AuPdYLa in Amm2
functional: r2SCAN
real part ε_1 of the complex permittivity for 633 nm light: -0.75
imaginary permittivity ε″ at 633 nm: 12